Simulation summary

Within DFT-PBEsol, orthorhombic BaPbHfZrO6 (space group Pmmm, No. 47) is found to have a volume of 14.3 Å³ per atom.